{"formula": "orthorhombic Y3Ge5", "xc": "r²SCAN", "magnetization M [Bohr magnetons per atom]": 0.00}
{"formula": "monoclinic Hf6C5O", "sg": "C2/m", "xc": "r²SCAN", "magnetization M [Bohr magnetons per atom]": 0.00}
{"formula": "cubic BaTaO3", "sg": "Pm-3m", "xc": "r2SCAN+rVV10", "magnetization M [Bohr magnetons per atom]": 0.00}
{"formula": "trigonal LiTi16Ta5C14O9", "sg": "P31m", "xc": "r²SCAN", "magnetization M [Bohr magnetons per atom]": 0.00}
{"formula": "tetragonal calcium peroxide", "sg": "I4/mcm", "xc": "r²SCAN", "magnetization M [Bohr magnetons per atom]": 0.00}
{"formula": "rhombohedral ScHf2Ti6N9", "sg": "R-3", "xc": "r²SCAN", "magnetization M [Bohr magnetons per atom]": 0.00}
{"formula": "monoclinic SnP2S7", "sg": "C2", "xc": "HSE06+D3", "magnetization M [Bohr magnetons per atom]": 0.00}
{"formula": "monoclinic Rb2HgSe2", "sg": "C2/m", "xc": "r2SCAN+rVV10", "magnetization M [Bohr magnetons per atom]": 0.00}
{"formula": "hexagonal ErAuSn", "sg": "P6_3mc", "xc": "r²SCAN", "remark": "4f moments left out", "magnetization M [Bohr magnetons per atom]": 0.00}
{"formula": "cubic LuCo15Ga16", "sg": "Fm-3m", "xc": "r²SCAN", "magnetization M [Bohr magnetons per atom]": 0.06}
{"formula": "orthorhombic Cs2NdCl5", "sg": "Pnma", "xc": "r2SCAN+rVV10", "remark": "4f moments left out", "magnetization M [Bohr magnetons per atom]": 0.00}
{"formula": "monoclinic Ba2Cd3O5", "sg": "C2/m", "xc": "r²SCAN", "magnetization M [Bohr magnetons per atom]": 0.00}
{"formula": "NaLi7O4", "sg": "R-3m", "xc": "r²SCAN", "magnetization M [Bohr magnetons per atom]": 0.00}
{"formula": "KCr20S32", "sg": "P2/m", "xc": "r²SCAN", "remark": "the magnetic order is undecided", "magnetization M [Bohr magnetons per atom]": 0.85}
{"formula": "rhombohedral NiHf(BO3)2", "sg": "R-3", "xc": "r²SCAN", "magnetization M [Bohr magnetons per atom]": 0.00}
{"formula": "orthorhombic Ti(CN2)2", "sg": "Pbcn", "xc": "r2SCAN+rVV10", "magnetization M [Bohr magnetons per atom]": 0.00}
{"formula": "tetragonal KMn8O16", "sg": "P4/n", "xc": "PBEsol", "magnetization M [Bohr magnetons per atom]": 0.00}
{"formula": "CuMg15Ni16O32", "sg": "I4/mmm", "xc": "r2SCAN+U", "remark": "the magnetic order is undecided", "magnetization M [Bohr magnetons per atom]": 0.02}
{"formula": "monoclinic In4Sn3Ta3S20", "sg": "Pm", "xc": "r²SCAN", "remark": "the magnetic order is undecided", "magnetization M [Bohr magnetons per atom]": 0.03}
{"formula": "orthorhombic Y2CuO4", "sg": "Cmce", "xc": "r2SCAN+U", "magnetization M [Bohr magnetons per atom]": 0.00}
{"formula": "cubic Mo2Be3Si", "sg": "P4_332", "xc": "r²SCAN", "magnetization M [Bohr magnetons per atom]": 0.00}
{"formula": "tetragonal Rb2InGaTe4", "sg": "I-42m", "xc": "r2SCAN+rVV10", "magnetization M [Bohr magnetons per atom]": 0.00}
{"formula": "tetragonal In2AlBAs4", "sg": "I-4", "xc": "HSE06", "magnetization M [Bohr magnetons per atom]": 0.00}
{"formula": "orthorhombic LaTeBr", "sg": "Pnma", "xc": "r2SCAN+rVV10", "magnetization M [Bohr magnetons per atom]": 0.00}